First-principles data

orthorhombic LaScO3 [Pnma] was studied in HSE06, where its formation energy equals -3.68 eV per atom.